First-principles data

According to r²SCAN+rVV10 with HSE06 band edges, orthorhombic Sr3Sn2O7(100)/orthorhombic BaZnOS(010) has a valence offset (film less substrate) of -0.09 eV and a conduction offset (film less substrate) of 0.66 eV.

At the r²SCAN+rVV10 with HSE06 band edges level, rhombohedral RbLaSe2(10-14)/tetragonal SnF4(001) shows a valence offset (film less substrate) of 5.39 eV and a conduction offset (film less substrate) of 2.71 eV.

At the r²SCAN+rVV10 level, cubic CdF2(111)/cubic CaF2(111) (remark: this method missed its lab check) shows a valence offset (film less substrate) of 0.24 eV.

According to r²SCAN+rVV10 with HSE06 band edges, rhombohedral CuAlO2(01-12)/rhombohedral Al4C3(0001) has a valence offset (film less substrate) of -1.55 eV and a conduction offset (film less substrate) of -0.19 eV.

At the r²SCAN+rVV10 with HSE06 band edges level, tetragonal Cu2CdSnTe4(101)/tetragonal HfO2(101) shows a valence offset (film less substrate) of 3.55 eV and a conduction offset (film less substrate) of -2.24 eV.

According to r²SCAN+rVV10 with HSE06 band edges, tetragonal AlGaAs2(100) [zincblende (110)]/orthorhombic BaB2Se6(001) has a valence offset (film less substrate) of -0.10 eV and a conduction offset (film less substrate) of -0.94 eV.

According to r²SCAN+rVV10, cubic AlP(110)/cubic GaP(110) has a valence offset (film less substrate) of -0.58 eV. As measured, the interface of AlP with GaP (zincblende) has a valence band offset of 0.55 eV (GaP's edge is the higher).

At the HSE level, tetragonal MgSiAs2(110)/tetragonal MgGeP2(110) (remark: not checked against measurements) shows a valence offset (film less substrate) of 0.37 eV and a conduction offset (film less substrate) of 0.04 eV.

According to r²SCAN+rVV10 with HSE06 band edges, F-43m BN(111)B on R-3m Ca2AsI(0001) has a valence offset (film less substrate) of -0.20 eV and a conduction offset (film less substrate) of 3.48 eV.

According to r²SCAN+rVV10 with HSE06 band edges, R-3m CuAlO2(01-12) on P212121 BaGeO3(001) has a valence offset (film less substrate) of 2.58 eV and a conduction offset (film less substrate) of 0.57 eV.

At the r²SCAN+rVV10 with HSE06 band edges level, hexagonal CaP(10-10)/cubic GaN(110) shows a valence offset (film less substrate) of 1.17 eV and a conduction offset (film less substrate) of -0.81 eV.

According to r²SCAN+rVV10 with HSE06 band edges, orthorhombic TcP3(100)/monoclinic Ga4GeO8(20-1) has a valence offset (film less substrate) of 3.98 eV and a conduction offset (film less substrate) of 0.69 eV.

At the HSE level, cubic CuI(100)/cubic CdSe(100), fit 3 (remark: not checked against measurements) shows a valence offset (film less substrate) of 1.30 eV and a conduction offset (film less substrate) of 2.46 eV.

At the r²SCAN+rVV10 level, tetragonal MgGeP2(110)/tetragonal AgAlS2(110), fit 3 (remark: this method missed its lab check) shows a valence offset (film less substrate) of 0.75 eV and a conduction offset (film less substrate) of -0.09 eV.

At the r²SCAN+rVV10 with dielectric-dependent hybrid r²SCAN band edges level, F-43m AlSb(110) on I-42d CdSnAs2(110) (remark: not checked against measurements) shows a valence offset (film less substrate) of 0.10 eV and a conduction offset (film less substrate) of 1.59 eV.

According to r²SCAN+rVV10 with HSE06 band edges, tetragonal BiOF(001)/tetragonal AlInAs2(001) [zincblende (100)] has a valence offset (film less substrate) of -3.24 eV.

At the r²SCAN+rVV10 with HSE06 band edges level, cubic AlSb(100)/tetragonal InGaSb2(001) [zincblende (100)], fit 4 (remark: not checked against measurements) shows a valence offset (film less substrate) of -0.60 eV and a conduction offset (film less substrate) of 0.84 eV.

At the r²SCAN+rVV10 with HSE06 band edges level, rhombohedral Ga3PO7(11-20)/orthorhombic CsS(010) shows a valence offset (film less substrate) of -3.89 eV and a conduction offset (film less substrate) of -1.12 eV.

At the r²SCAN+rVV10 with HSE06 band edges level, P63/mmc MoS2(0001) on P42/mnm GeO2(110) shows a valence offset (film less substrate) of 3.45 eV and a conduction offset (film less substrate) of 1.14 eV.

At the r²SCAN+rVV10 with HSE06 band edges level, P-4m2 AlInP2(100) [zincblende (110)] on I-42d ZnSnP2(110) (remark: not checked against measurements) shows a valence offset (film less substrate) of -0.30 eV and a conduction offset (film less substrate) of 0.17 eV.

According to r²SCAN+rVV10 with HSE06 band edges, trigonal AgScSe2(10-12)/tetragonal ZnF2(100) has a valence offset (film less substrate) of 4.35 eV and a conduction offset (film less substrate) of -0.45 eV.

According to r²SCAN+rVV10 with dielectric-dependent hybrid r²SCAN band edges, tetragonal CdGeAs2(100)/tetragonal MgGeP2(001) (remark: not checked against measurements) has a valence offset (film less substrate) of 0.75 eV and a conduction offset (film less substrate) of -1.06 eV.

According to r²SCAN+rVV10 with dielectric-dependent hybrid r²SCAN band edges, cubic ZnS(100)/cubic CuCl(100), fit 2 (remark: not checked against measurements) has a valence offset (film less substrate) of -1.14 eV and a conduction offset (film less substrate) of -0.23 eV.

At the r²SCAN+rVV10 with HSE06 band edges level, cubic Si(100)/orthorhombic BaI2(100) shows a valence offset (film less substrate) of 2.25 eV and a conduction offset (film less substrate) of -0.53 eV.